Q: What does LDA on r²SCAN+rVV10 geometries give for a free-standing Hf0.5Zr0.5O2 slab (parent phase: tetragonal P42/nmc, orientation: (101), cation layers: 6) (indexed on a 3.6 × 3.6 × 5.2 Å cell, Hf and Zr in alternate planes, with 2 H2O taken up on each face, doped with 2 Y for Hf and 1 O vacancy per 45 Å² cell, dopants in the second cation layer at the face with the higher vacuum level before doping) (remark: not checked against measurements)?
A: The solution energy (taking up bixbyite Y2O3 and giving off monoclinic HfO2) is -0.416 eV per Y.